Relaxed structures from a DFT study of an O vacancy near the interface of amorphous SiO2 on β-Ga2O3(010)

They can include metastable forms and reference structures, such as a clean host or a free molecule. Learned potentials proposed many of the starting structures, and made any amorphous part.

A periodic cell (Ga64O175Si40, charge +2), relaxed in r2SCAN:
279
Lattice="12.2476 0 0 -2.7362 11.2917 0 0 0 24.9266" pbc="T T T"
O 1.218 3.059 0.209
O 8.721 5.078 0.36
Ga 9.814 6.644 0.412
O 9.921 2.676 0.465
Ga 6.726 5.101 0.521
Ga 0.199 4.494 0.63
O 7.675 10.46 0.557
Ga 4.104 0.906 0.65
O 6.099 1.297 0.804
O 5.265 4.155 0.776
O 4.582 6.997 0.802
O 8.415 8.004 0.758
O 3.943 9.555 0.796
O 1.105 6.065 0.904
O 2.224 0.62 1.019
O 0.631 8.782 1.018
Ga 5.538 10.318 0.959
Ga -2.14 11.143 0.959
Ga 2.872 6.361 1.219
O -1.503 6.769 2.025
O -0.75 4.086 2.216
Ga 0.399 7.413 2.2
Ga 2.847 9.486 2.209
O -2.223 9.736 2.184
O -0.003 1.119 2.291
Ga 4.457 3.794 2.29
O 6.927 5.872 2.3
Ga 7.064 1.484 2.388
Ga 1.856 1.755 2.433
O 3.766 2.097 2.375
O 7.816 3.175 2.404
Ga 9.73 3.325 2.37
Ga 5.645 7.175 2.408
O 6.324 8.896 2.362
O 1.774 10.923 2.368
O 8.34 0.148 2.485
O 3.144 5.081 2.511
O 2.427 7.645 2.546
Ga 8.271 9.028 2.45
Ga 7.229 4.548 3.741
Ga 9.868 6.515 3.665
Ga -1.085 9.903 3.689
Ga 11.232 0.827 3.761
O 10.003 2.189 3.822
Ga 0.252 4.252 3.771
O 9.228 4.764 3.769
O 8.588 7.828 3.837
O 0.03 8.458 3.79
O 3.943 9.591 3.831
O 2.267 0.365 3.9
Ga 4.279 0.642 3.88
O 6.094 1.278 3.928
O 1.513 2.929 3.859
O 5.418 3.964 3.887
O 0.855 5.998 3.881
O 4.724 6.881 3.949
Ga 5.766 10.169 3.905
O 7.82 10.378 3.869
Ga 2.864 6.279 4
O -0.057 1.038 5.339
Ga 1.77 1.661 5.34
Ga 9.684 3.378 5.305
O -0.743 3.987 5.314
O -1.487 6.666 5.285
Ga 0.346 7.295 5.322
Ga 8.348 9.04 5.347
O -2.06 9.643 5.29
O 8.335 0.023 5.435
Ga 7.119 1.393 5.428
O 3.754 1.937 5.404
O 7.74 3.144 5.4
Ga 4.399 3.696 5.394
O 7.026 5.664 5.392
Ga 5.782 7.014 5.443
O 6.345 8.799 5.394
Ga 2.978 9.345 5.354
O 1.729 10.692 5.426
O 3.158 5.056 5.458
O 2.349 7.574 5.451
O 9.932 2.1 6.778
Ga 0.286 4.157 6.816
Ga 9.73 6.433 6.791
O 8.55 7.832 6.849
Ga -1.061 9.802 6.827
O 2.259 0.282 6.902
Ga 4.252 0.566 6.929
Ga 11.208 0.792 6.851
O 6.088 1.169 6.949
O 1.505 2.801 6.862
Ga 7.2 4.439 6.88
O 9.188 4.653 6.902
O 0.899 5.903 6.89
Ga 2.916 6.233 6.944
O 0.093 8.386 6.926
O 3.968 9.519 6.925
Ga 5.81 10.102 6.891
O 7.843 10.343 6.884
O 5.363 3.86 6.982
O 4.788 6.823 6.988
Ga 9.724 3.203 8.232
Ga 1.75 1.561 8.314
O -0.755 3.928 8.343
O -1.495 6.475 8.324
Ga 8.331 9.076 8.313
O 8.358 0.055 8.404
O -0.096 0.979 8.432
O 3.729 1.871 8.427
Ga 0.35 7.088 8.361
O 2.3 7.57 8.431
O 6.352 8.813 8.446
O -2.054 9.587 8.385
Ga 7.065 1.351 8.478
O 7.768 3.114 8.458
Ga 4.312 3.658 8.514
O 3.144 5.071 8.471
O 6.991 5.576 8.518
Ga 5.813 7.013 8.516
Ga 2.964 9.321 8.452
O 1.703 10.657 8.526
O 1.481 2.749 9.768
Ga 0.307 4.139 9.822
O 8.563 7.861 9.779
O 10.07 2.293 9.901
O 0.897 5.873 9.895
Ga 2.862 6.308 9.942
Ga 5.805 10.169 9.872
O 2.252 0.171 9.979
Ga 4.224 0.618 10.004
Ga 11.201 0.844 10.008
O 6.078 1.145 10.019
Ga 6.973 4.336 9.965
Ga 10.075 6.853 9.96
O 4.735 7.01 9.988
O 3.961 9.638 9.975
Ga -1.129 9.736 9.968
O 7.774 10.427 9.95
O 5.217 3.789 10.131
O -0.551 7.946 10.173
O 9.48 5.458 11.112
O 7.898 3.233 11.18
O 2.294 7.682 11.232
Ga 1.809 1.751 11.326
Ga 8.148 8.845 11.315
O 3.655 1.843 11.363
Ga 9.786 3.363 11.444
O -0.561 3.842 11.441
O 6.895 5.702 11.43
O 9.884 9.692 11.402
O 8.241 0.146 11.479
Ga 7.08 1.604 11.527
O 3.523 5.324 11.465
O 0.066 0.937 11.62
Ga 5.127 6.356 11.646
O 6.329 9.109 11.638
Ga 3.026 9.318 11.559
Ga 3.896 3.595 11.773
Ga 0.602 7.194 11.775
O 1.554 10.454 11.779
Si 8.317 5.998 12.248
O 1.839 3.328 12.405
O 8.527 7.54 12.531
Si -2.279 10.874 12.516
Si 5.561 10.22 12.618
O -0.082 8.588 12.719
Si 0.453 4.137 12.767
O 0.537 5.727 12.832
O 5.966 1.677 12.915
O 9.846 2.35 12.929
O -0.737 11.152 12.922
O 4.114 9.653 12.951
Si 0.519 10.034 13.016
O 4.973 6.659 13.395
O 4.805 3.949 13.521
O 8.535 5.123 13.568
O 8.936 10.452 13.64
O 6.372 10.728 13.888
O -0.214 3.373 14.022
Si 5.789 2.665 14.147
Si 10.637 2.591 14.316
Si 4.534 5.46 14.366
O 1.095 10.03 14.515
O 7.204 3.201 14.645
Si 7.761 10.915 14.693
O 2.993 5.472 14.861
O 10.84 1.153 15.044
Si 8.381 4.258 14.951
O 4.972 2.003 15.341
O 9.759 3.522 15.288
O 5.586 5.361 15.554
O 1.326 7.521 15.58
Si 1.279 9.139 15.871
O 7.703 9.942 15.949
Si 2.334 6.333 16.099
O 8.038 5.111 16.259
O 7.007 7.438 16.35
O 2.693 9.567 16.511
Si 6.678 5.899 16.626
O 5.202 9.292 16.63
O 3.63 7.111 16.719
Si 6.761 8.95 16.819
Si 4.609 2.098 16.912
O 3.107 1.529 17.037
O 0.16 9.517 16.971
O 1.616 5.292 17.131
Si 3.837 8.663 17.192
O 4.665 3.641 17.403
O 5.619 1.254 17.858
O 6.192 5.586 18.136
O 0.826 1.937 18.328
O 10.548 2.224 18.412
O 7.071 9.062 18.377
O 8.782 11.034 18.446
Si 2.349 1.446 18.465
O 7.999 2.051 18.514
Si 0.013 9.729 18.58
Si 5.287 4.372 18.725
Si 1.081 5.505 18.678
O -0.526 5.398 18.798
O 3.722 8.616 18.808
Si 11.744 1.278 18.931
O 1.563 7.019 18.931
O -1.128 8.696 19.038
O -0.439 11.218 18.959
Si 6.521 1.761 19.116
Si 9.266 2.721 19.258
O 9.379 4.327 19.413
O 1.371 9.505 19.435
Si 7.885 10.021 19.361
O 3.137 2.39 19.505
O 6.068 3.25 19.59
Si 2.358 8.237 19.611
O 4.13 4.871 19.729
O 1.635 4.502 19.832
Si 10.556 5.315 19.923
O 9.853 6.735 20.161
O 6.414 0.712 20.335
Si 3.024 3.805 20.302
Si 10.178 8.298 20.268
O 8.793 9.087 20.286
O 6.912 10.861 20.339
O 11.667 1.203 20.568
O 9.257 2.131 20.769
O 2.635 7.803 21.128
Si 10.172 0.864 21.194
O -1.005 4.91 21.358
O -1.36 8.699 21.67
Si 5.738 0.378 21.778
O 4.232 0.952 21.805
O 3.24 3.435 21.866
O 3.189 10.099 22.114
Si 2.834 8.58 22.525
O 10.083 0.591 22.737
Si 3.446 2.033 22.75
Si 11.094 4.242 22.801
O 6.558 1.176 22.923
O -0.212 2.936 22.898
O 1.925 1.467 22.977
O 9.526 3.805 22.963
Si -1.883 8.726 23.181
O 4.062 7.755 23.255
O 1.489 8.433 23.423
O 8.811 9.291 23.353
O 10.319 7.241 23.757
Si 0.778 2.106 23.873
O 6.372 6.279 24.058
O -0.904 9.674 24.07
O 4.088 2.217 24.195
O -0.927 5.007 24.234
Si 5.273 7.427 24.238
O 6.209 8.813 24.346
Si 7.01 1.512 24.39
O 7.489 3.087 24.392
O 1.531 10.779 24.44
O -0.138 0.862 24.495
Ga 10.209 0.9 24.477
Si 8.99 3.675 24.453
Si 0.711 9.431 24.48
Si 7.814 9.066 24.577
O 8.333 0.587 24.764

A periodic cell (Ga64O175Si40, charge +2), relaxed in r2SCAN:
279
Lattice="12.2476 0 0 -2.7362 11.2917 0 0 0 24.9266" pbc="T T T"
O 1.232 3.07 0.215
O 8.731 5.088 0.352
Ga 9.844 6.643 0.368
O 9.935 2.688 0.457
Ga 6.735 5.117 0.515
Ga 4.122 0.904 0.644
Ga 0.217 4.51 0.634
O 7.689 10.467 0.55
O 8.438 8.013 0.738
O 6.112 1.303 0.798
O 5.279 4.166 0.78
O 4.601 7.008 0.808
O 3.948 9.567 0.777
O 1.13 6.075 0.903
Ga -2.119 11.148 0.941
O 2.241 0.633 1.005
O 0.675 8.791 1.007
Ga 5.545 10.322 0.951
Ga 2.895 6.369 1.226
O -1.48 6.787 1.987
O -0.733 4.105 2.214
Ga 0.423 7.428 2.197
Ga 2.848 9.498 2.188
O -2.206 9.747 2.172
O 0.012 1.131 2.266
Ga 4.474 3.804 2.295
O 6.942 5.887 2.293
O 6.332 8.905 2.346
O 1.786 10.944 2.348
Ga 7.079 1.493 2.378
Ga 1.865 1.774 2.414
O 3.777 2.112 2.372
O 7.83 3.184 2.388
Ga 9.747 3.337 2.351
Ga 5.657 7.187 2.421
Ga 8.283 9.043 2.43
O 8.35 0.154 2.475
O 3.17 5.098 2.525
O 2.45 7.656 2.548
Ga 9.871 6.53 3.608
Ga 11.249 0.832 3.733
Ga 7.249 4.562 3.713
O 9.244 4.776 3.74
Ga -1.069 9.921 3.678
O 10.024 2.199 3.798
O 1.528 2.95 3.84
Ga 0.271 4.274 3.768
O 8.591 7.838 3.815
O 0.055 8.481 3.778
O 3.946 9.604 3.811
O 7.827 10.389 3.847
O 2.281 0.387 3.887
Ga 4.285 0.668 3.861
O 6.1 1.298 3.912
O 5.439 3.986 3.891
O 0.88 6.017 3.883
Ga 5.771 10.171 3.892
Ga 2.886 6.301 4.012
O 4.752 6.889 3.973
O -1.468 6.683 5.217
O -0.039 1.059 5.305
Ga 1.785 1.694 5.327
Ga 9.721 3.384 5.275
O -0.723 4.01 5.309
Ga 0.364 7.315 5.324
Ga 8.344 9.056 5.333
Ga 2.983 9.37 5.338
O -2.065 9.66 5.263
O 8.333 0.026 5.42
Ga 7.119 1.388 5.413
O 3.768 1.98 5.402
O 7.772 3.13 5.366
Ga 4.424 3.735 5.405
O 7.074 5.666 5.387
O 6.349 8.808 5.373
O 1.741 10.723 5.406
O 3.177 5.094 5.486
Ga 5.821 7.015 5.468
O 2.366 7.593 5.457
O 9.944 2.106 6.741
Ga 9.757 6.479 6.701
Ga 11.227 0.805 6.811
O 1.497 2.838 6.847
Ga 0.29 4.207 6.827
Ga 7.27 4.377 6.81
O 8.535 7.853 6.841
Ga -1.076 9.835 6.805
O 7.835 10.373 6.848
O 2.259 0.312 6.875
Ga 4.251 0.583 6.918
O 6.085 1.215 6.935
O 9.212 4.67 6.864
O 0.848 5.963 6.922
O 0.05 8.398 6.898
O 3.966 9.523 6.907
Ga 5.798 10.113 6.883
O 5.424 3.926 6.984
Ga 2.928 6.279 6.971
O 4.894 6.771 7.045
Ga 9.751 3.171 8.212
Ga 1.749 1.603 8.296
O -0.781 3.979 8.341
Ga 8.321 9.173 8.319
O 8.338 0.074 8.394
O -0.093 1.019 8.391
O 3.717 1.895 8.409
O 7.788 3.127 8.434
O 3.114 5.056 8.445
O 10.569 6.537 8.372
Ga 0.286 7.179 8.414
O 2.361 7.561 8.404
O 6.33 8.854 8.408
Ga 2.97 9.325 8.45
O -2.079 9.639 8.352
Ga 7.043 1.357 8.481
Ga 4.32 3.677 8.497
O 1.724 10.682 8.492
Ga 5.912 7.04 8.567
O 7.343 5.689 8.707
Ga 9.121 6.323 9.448
O 1.426 2.77 9.771
Ga 0.253 4.172 9.844
O 8.411 7.932 9.77
O 2.235 0.196 9.944
O 10.074 2.273 9.874
O 0.884 5.887 9.904
Ga 2.881 6.293 9.913
Ga -1.076 9.7 9.896
Ga 5.822 10.186 9.868
O 7.768 10.452 9.888
Ga 4.195 0.62 9.989
Ga 11.216 0.834 9.966
O 6.045 1.121 10.012
O 5.268 3.813 10.026
Ga 6.998 4.229 10.018
O 4.804 6.926 9.999
O -0.068 8.212 9.955
O 3.988 9.609 9.968
O 9.302 5.285 11.007
O 7.87 3.087 11.206
Ga 1.767 1.696 11.266
O 2.401 7.6 11.27
O 9.911 9.627 11.332
O 3.611 1.854 11.365
O 3.506 5.222 11.413
Ga 8.203 8.763 11.396
O 8.228 0.112 11.483
Ga 9.747 3.257 11.451
O -0.619 3.826 11.454
O 6.85 5.565 11.536
O 0.052 0.882 11.595
Ga 7.001 1.506 11.557
Ga 0.609 7.185 11.594
Ga 3.048 9.272 11.552
Ga 5.092 6.217 11.657
O 6.405 9.12 11.666
O 1.575 10.422 11.765
Ga 3.631 3.55 12.007
Si 8.302 5.873 12.274
O 1.753 3.259 12.458
O 8.538 7.407 12.549
Si -2.275 10.8 12.457
O -0.088 8.526 12.624
Si 5.584 10.192 12.628
O 0.559 5.732 12.745
Si 0.386 4.159 12.771
O 5.891 1.601 12.942
O 9.875 2.247 12.93
O 4.141 9.612 12.944
O -0.746 11.084 12.89
Si 0.512 9.96 12.963
O 4.912 6.585 13.396
O 8.901 10.337 13.541
O 4.716 3.883 13.603
O 8.653 4.99 13.562
O 6.367 10.736 13.906
O -0.287 3.441 14.05
Si 5.741 2.598 14.165
Si 10.648 2.517 14.319
Si 4.503 5.427 14.418
O 1.065 9.948 14.474
O 7.151 3.184 14.604
Si 7.794 10.854 14.654
O 2.96 5.419 14.901
O 10.971 1.072 14.995
Si 8.384 4.155 14.953
O 9.695 3.327 15.332
O 4.978 1.919 15.38
O 5.585 5.356 15.578
O 1.29 7.478 15.616
Si 1.27 9.105 15.852
O 7.734 9.877 15.91
Si 2.303 6.298 16.128
O 8.046 5.043 16.238
O 7.073 7.389 16.392
O 2.703 9.532 16.454
Si 6.707 5.854 16.637
O 5.216 9.213 16.562
O 3.612 7.071 16.723
Si 6.778 8.911 16.798
Si 4.611 2.053 16.944
O 0.176 9.532 16.962
O 3.102 1.508 17.061
O 1.599 5.257 17.167
Si 3.84 8.632 17.152
O 4.685 3.604 17.407
O 5.616 1.215 17.896
O 6.226 5.535 18.148
O 0.817 1.942 18.323
O 10.541 2.263 18.415
O 7.036 9.093 18.358
O 8.746 11.063 18.418
Si 2.333 1.439 18.481
O 7.99 2.075 18.52
Si 0.019 9.73 18.571
Si 5.292 4.343 18.733
Si 1.073 5.504 18.707
O -0.535 5.411 18.82
O 3.726 8.622 18.77
Si 11.726 1.298 18.92
O 1.569 7.019 18.934
O -1.116 8.684 19.018
O -0.459 11.209 18.972
Si 6.525 1.746 19.138
Si 9.257 2.745 19.268
Si 7.866 10.041 19.339
O 9.366 4.349 19.439
O 1.38 9.511 19.424
O 3.115 2.388 19.52
O 6.043 3.222 19.624
Si 2.372 8.245 19.593
O 4.121 4.865 19.709
O 1.625 4.511 19.87
Si 10.547 5.337 19.942
O 9.845 6.757 20.178
O 8.793 9.109 20.243
Si 3.021 3.807 20.31
Si 10.178 8.321 20.25
O 6.904 10.87 20.337
O 6.445 0.691 20.35
O 11.659 1.21 20.557
O 9.252 2.14 20.772
O 2.667 7.818 21.109
Si 10.168 0.872 21.19
O -1 4.941 21.372
O -1.363 8.75 21.646
Si 5.751 0.375 21.787
O 4.248 0.957 21.803
O 3.264 3.445 21.871
O 3.205 10.1 22.131
Si 2.845 8.578 22.518
O 10.091 0.605 22.734
Si 3.465 2.039 22.749
Si 11.106 4.268 22.811
O 6.571 1.182 22.924
O -0.191 2.969 22.907
O 1.939 1.483 22.974
O 9.541 3.82 22.963
Si -1.883 8.743 23.158
O 4.063 7.75 23.26
O 8.815 9.313 23.338
O 1.488 8.432 23.399
O 10.306 7.245 23.7
Si 0.794 2.123 23.873
O 6.379 6.288 24.05
O -0.9 9.664 24.074
O 4.106 2.222 24.195
O -0.923 5.035 24.249
Si 5.283 7.436 24.238
O 6.219 8.822 24.337
Si 7.025 1.519 24.388
O 7.498 3.094 24.385
Si 8.997 3.684 24.449
O 1.535 10.786 24.417
O -0.123 0.874 24.483
Ga 10.225 0.907 24.474
Si 0.723 9.433 24.464
Si 7.825 9.074 24.565
O 8.349 0.597 24.762

A periodic cell (Ga64O175Si40, charge +1, net moment 1 μB), relaxed in r2SCAN:
279
Lattice="12.2476 0 0 -2.7362 11.2917 0 0 0 24.9266" pbc="T T T"
O 1.222 3.089 0.185
O 8.728 5.104 0.354
Ga 9.814 6.676 0.407
O 9.924 2.698 0.469
Ga 6.73 5.117 0.53
O 7.673 10.485 0.546
Ga 0.207 4.519 0.633
Ga 4.103 0.909 0.668
O 6.101 1.321 0.808
O 5.262 4.177 0.771
O 4.594 7.024 0.799
O 8.422 8.033 0.75
O 3.948 9.588 0.786
O 1.118 6.087 0.895
O 2.213 0.647 1.023
O 0.615 8.792 0.999
Ga 5.546 10.341 0.965
Ga -2.162 11.191 0.983
Ga 2.883 6.386 1.219
O -1.496 6.796 2.011
O -0.737 4.111 2.218
Ga 0.411 7.436 2.203
Ga 2.86 9.518 2.208
O -2.224 9.765 2.178
O -0.008 1.159 2.306
Ga 4.462 3.816 2.292
O 6.931 5.894 2.297
O 6.327 8.924 2.346
Ga 7.075 1.514 2.389
O 3.77 2.119 2.372
O 7.822 3.205 2.395
Ga 9.738 3.363 2.391
Ga 5.655 7.201 2.411
O 1.774 10.95 2.361
O 8.351 0.178 2.48
Ga 1.864 1.771 2.456
O 3.155 5.109 2.512
O 2.439 7.678 2.531
Ga 8.272 9.06 2.451
Ga 9.866 6.548 3.646
Ga -1.078 9.927 3.685
Ga 11.231 0.863 3.783
O 10.008 2.23 3.844
Ga 0.264 4.285 3.78
Ga 7.235 4.568 3.754
O 9.235 4.799 3.752
O 8.586 7.858 3.829
O 0.049 8.495 3.775
O 3.951 9.627 3.821
O 2.266 0.393 3.898
Ga 4.286 0.672 3.884
O 6.104 1.303 3.923
O 1.519 2.956 3.865
O 5.418 3.989 3.886
O 0.868 6.033 3.864
O 4.73 6.911 3.946
Ga 5.773 10.202 3.91
O 7.82 10.412 3.856
Ga 2.873 6.31 4.005
O -1.46 6.708 5.242
Ga 9.705 3.418 5.343
O -0.72 4.029 5.325
Ga 0.369 7.335 5.328
O -2.064 9.676 5.27
O 8.35 0.061 5.432
O -0.065 1.075 5.356
Ga 7.127 1.426 5.428
Ga 1.771 1.689 5.361
O 3.758 1.969 5.392
O 7.748 3.176 5.383
Ga 4.397 3.731 5.4
O 7.022 5.686 5.382
Ga 5.787 7.042 5.447
O 2.361 7.609 5.433
O 6.345 8.829 5.372
Ga 8.346 9.08 5.352
Ga 2.987 9.378 5.35
O 1.737 10.723 5.41
O 3.152 5.091 5.464
O 9.94 2.177 6.831
Ga 0.31 4.212 6.836
Ga 9.791 6.5 6.757
O 8.551 7.857 6.827
Ga -1.074 9.836 6.817
O 2.261 0.313 6.884
Ga 4.258 0.583 6.929
Ga 11.187 0.838 6.872
O 6.094 1.191 6.937
O 1.517 2.838 6.87
Ga 7.214 4.457 6.872
O 9.201 4.717 6.851
O 0.884 5.971 6.91
O 0.094 8.434 6.89
O 3.98 9.546 6.91
Ga 5.823 10.126 6.891
O 7.843 10.375 6.871
O 5.371 3.896 6.976
Ga 2.909 6.267 6.966
O 4.806 6.828 6.989
Ga 1.758 1.582 8.325
Ga 9.721 3.305 8.303
Ga 8.348 9.079 8.331
O 8.366 0.063 8.403
O -0.087 1.018 8.428
O 3.739 1.879 8.414
O 7.739 3.118 8.426
O -0.727 3.988 8.358
O -1.551 6.611 8.368
Ga 0.326 7.213 8.422
O 2.364 7.569 8.41
O 6.353 8.822 8.41
Ga 2.98 9.326 8.448
O -2.071 9.624 8.364
Ga 7.065 1.348 8.477
Ga 4.319 3.664 8.513
O 3.142 5.068 8.466
O 7.045 5.602 8.534
Ga 5.83 7.028 8.519
O 1.731 10.674 8.493
Ga 9.365 6.124 9.581
O 1.51 2.776 9.779
Ga 0.323 4.165 9.848
O 8.499 7.76 9.753
O 2.247 0.192 9.948
O 10.078 2.281 9.917
O 0.919 5.896 9.929
Ga 2.895 6.303 9.941
Ga -1.067 9.698 9.91
Ga 5.843 10.155 9.86
O 7.808 10.396 9.893
Ga 4.22 0.596 9.995
Ga 11.202 0.826 9.995
O 6.076 1.111 10.016
Ga 6.985 4.273 9.973
O 4.779 6.973 9.998
O -0.02 8.239 9.981
O 3.994 9.622 9.962
O 5.231 3.77 10.11
O 7.879 3.157 11.188
Ga 1.807 1.717 11.305
O 2.419 7.608 11.3
Ga 8.209 8.709 11.315
O 3.663 1.806 11.376
O -0.532 3.784 11.448
O 9.478 5.355 11.379
O 9.915 9.605 11.352
O 8.277 0.121 11.464
Ga 7.072 1.541 11.531
Ga 9.775 3.351 11.462
O 3.547 5.268 11.457
O 6.904 5.641 11.478
Ga 3.066 9.279 11.55
O 0.078 0.873 11.601
Ga 0.633 7.169 11.619
O 6.393 9.098 11.609
Ga 5.136 6.293 11.655
Ga 3.848 3.549 11.823
O 1.59 10.41 11.77
O 1.852 3.273 12.44
Si 8.271 5.943 12.4
Si -2.256 10.792 12.464
O 8.445 7.497 12.641
Si 5.613 10.188 12.594
O -0.072 8.506 12.653
Si 0.47 4.131 12.763
O 0.594 5.714 12.768
O 5.986 1.608 12.944
O 4.168 9.627 12.934
O -0.719 11.072 12.881
O 9.841 2.35 12.956
Si 0.529 9.945 12.963
O 4.977 6.606 13.409
O 4.836 3.897 13.552
O 8.975 10.392 13.615
O 8.382 5.119 13.761
O 6.412 10.709 13.869
O -0.218 3.398 14.037
Si 5.794 2.592 14.172
Si 10.656 2.574 14.326
Si 4.561 5.41 14.385
O 1.09 9.937 14.477
Si 7.807 10.878 14.662
O 7.197 3.076 14.758
O 3.018 5.393 14.886
O 10.896 1.116 15.019
Si 8.35 4.159 15.072
O 4.931 1.943 15.346
O 9.763 3.459 15.338
O 5.62 5.347 15.575
O 1.324 7.448 15.589
Si 1.285 9.072 15.838
O 7.725 9.896 15.921
Si 2.334 6.263 16.101
O 8.011 4.96 16.42
O 7.107 7.374 16.4
O 2.707 9.502 16.467
O 5.22 9.177 16.559
Si 6.692 5.853 16.679
O 3.623 7.04 16.734
Si 6.788 8.899 16.789
Si 4.592 2.07 16.914
O 0.177 9.476 16.947
O 3.09 1.506 17.048
O 1.608 5.238 17.147
Si 3.847 8.599 17.156
O 4.652 3.616 17.403
O 5.604 1.236 17.869
O 6.131 5.596 18.177
O 0.813 1.915 18.325
O 10.535 2.228 18.414
O 7.028 9.08 18.356
O 8.752 11.034 18.426
Si 2.331 1.413 18.47
O 7.983 2.05 18.523
Si 0.016 9.693 18.551
Si 5.249 4.356 18.732
Si 1.071 5.473 18.685
O -0.54 5.395 18.797
O 3.73 8.595 18.776
Si 11.725 1.271 18.923
O 1.581 6.977 18.948
O -0.454 11.177 18.941
O -1.129 8.663 19.011
Si 6.505 1.755 19.122
Si 9.253 2.717 19.265
Si 7.86 10.018 19.341
O 9.364 4.32 19.426
O 1.373 9.475 19.407
O 3.111 2.35 19.524
O 6.04 3.24 19.597
Si 2.373 8.217 19.592
O 4.081 4.841 19.729
O 1.594 4.457 19.844
Si 10.543 5.313 19.922
O 9.83 6.729 20.149
Si 10.166 8.29 20.243
O 8.781 9.079 20.245
O 6.409 0.711 20.344
Si 2.989 3.769 20.311
O 6.902 10.851 20.34
O 11.658 1.188 20.559
O 9.251 2.121 20.773
O 2.663 7.821 21.116
Si 10.167 0.853 21.195
O -1.012 4.922 21.356
O -1.376 8.698 21.641
Si 5.739 0.385 21.791
O 4.228 0.943 21.816
O 3.224 3.419 21.874
O 3.211 10.11 22.128
Si 2.852 8.587 22.52
O 10.088 0.584 22.738
Si 3.439 2.02 22.763
Si 11.097 4.25 22.8
O 6.553 1.203 22.926
O -0.212 2.94 22.878
O 1.917 1.458 22.983
O 9.529 3.813 22.966
O 4.077 7.758 23.247
Si -1.88 8.735 23.16
O 8.817 9.309 23.341
O 1.506 8.443 23.412
O 10.314 7.251 23.74
Si 0.775 2.123 23.869
O -0.885 9.681 24.023
O 6.382 6.289 24.056
O 4.084 2.217 24.203
O -0.913 5.02 24.224
Si 5.288 7.44 24.236
O 6.219 8.828 24.328
Si 7.009 1.536 24.395
O 7.491 3.11 24.392
O 1.531 10.792 24.439
O -0.147 0.89 24.502
Ga 10.203 0.927 24.476
Si 8.994 3.697 24.459
Si 0.715 9.44 24.465
Si 7.82 9.09 24.567
O 8.332 0.609 24.757
